{"compound": "NiP2O6", "space_group": "C2/c", "method": "r2SCAN+U", "mean Bader charge on nickel atoms [e]": 1.47, "mean Bader charge on phosphorus atoms [e]": 3.89, "mean Bader charge on oxygen atoms [e]": -1.54}
{"compound": "Ba2CoCuN", "space_group": "P4/mmm, #123", "method": "r2SCAN", "E_form [eV/atom]": -0.27}
{"compound": "P2Se2O9", "space_group": "Cc, #9", "method": "r2SCAN", "conduction-band effective mass [m_e]": 8.90}
{"compound": "SrVO3Cl", "space_group": "Pnma, #62", "method": "r2SCAN", "strontium electric field gradient (Vzz) [×10²¹ V/m²]": -3.37, "electric field gradient asymmetry η at the strontium nucleus": 0.27, "magnitude of e²qQ/h at the Sr site [MHz]": 24.8, "highest Sr NQR frequency [MHz]": 4.12, "vanadium electric field gradient (Vzz) [×10²¹ V/m²]": 1.85, "electric field gradient asymmetry η at the vanadium nucleus": 0.74}
{"compound": "BiTaF8", "space_group": "P2_1/m, #11", "method": "r2SCAN+rVV10", "11 component of the elastic stiffness tensor in Voigt notation [GPa]": 39.2, "12 component of the elastic stiffness tensor in Voigt notation [GPa]": 18.8, "13 component of the elastic stiffness tensor in Voigt notation [GPa]": 28.1, "22 component of the elastic stiffness tensor in Voigt notation [GPa]": 56.3, "23 component of the elastic stiffness tensor in Voigt notation [GPa]": 20.8, "33 component of the elastic stiffness tensor in Voigt notation [GPa]": 69.2}
{"compound": "YbZr2F11", "space_group": "Ibam, #72", "method": "r2SCAN", "modulus of the Yb atomic spin moment with SO coupling [Bohr magnetons]": 0.90, "total spin moment (SOC included) [μB per formula unit]": 0.92}
{"compound": "Hf4C2O", "space_group": "C2/m, #12", "method": "r2SCAN", "calculated Eg (with SOC) [eV]": 0.00}
{"compound": "C2H8NO5P", "space_group": "P21/c", "method": "r2SCAN+rVV10", "electron effective mass along b [m_e]": 5.2, "electron effective mass along a direction 22° from [101] [m_e]": 6.8, "electron effective mass along a direction 9° from [10−1] [m_e]": 14}
{"compound": "Sc6Cu5Ge", "space_group": "Immm", "method": "r2SCAN", "CIE L*": 69, "a* (CIELAB colour)": 1, "b* coordinate in CIELAB colour space": 5, "C* (CIELAB color)": 5}
{"compound": "Zr2VS4", "space_group": "C2/m, #12", "method": "r2SCAN", "⟨V_Bader⟩(Zr) [Å^3]": 13.2, "⟨V_Bader⟩(V) [Å^3]": 10.6, "⟨V_Bader⟩(S) [Å^3]": 24.2}
{"compound": "Na2TlPuCl6", "space_group": "R3, #146", "method": "r2SCAN+rVV10", "electron density-of-states effective mass [m_e]": 22, "effective density of states for electrons at T = 300 K [cm⁻³]": 2.7e+21, "splitting between the lowest CB and the next like-spin CB [eV]": 0.03, "energy of the opposite-spin conduction band minimum above the CBM [eV]": 1.66, "mdh* [m_e]": 25, "300 K effective density of valence-band states NV [cm⁻³]": 3.2e+21}
{"compound": "ScRhAuZn", "space_group": "I-4m2, #119", "method": "r2SCAN", "400–700 nm absorption cross section per volume of a sphere in water in the small-particle limit [μm²/μm³]": 15, "700–1350 nm absorption cross section per volume of a sphere in water in the small-particle limit [μm²/μm³]": 4.7}